formula & space group & case & method & density of states within about 0.4 eV of the Fermi level [states/eV per atom] \\
\hline
hexagonal Al1 Mg6 Zn1 & No. 187 & neutral Al-on-Zn antisite, 48-atom supercell & GGA-PBEsol & 0.395 \\